Simulation summary

Formula, Theory, Remark, Base-10 logarithm of the forward reaction rate constant in s⁻¹ at 200 °C, Base-10 logarithm of the forward reaction rate constant in s⁻¹ at 300 °C, Base-10 logarithm of the forward reaction rate constant in s⁻¹ at 400 °C, "log10 of the reverse rate constant in s⁻¹ at 300 °C, per site at unit coverages"
elementary step COOH* + * → CO2* + H* on Ru(10-11), harmonic transition-state theory on r2SCAN+rVV10//rev-vdW-DF2, the same calculation in rev-vdW-DF2 missed its lab check on barriers, 5.8, 7.2, 8.1, 2.2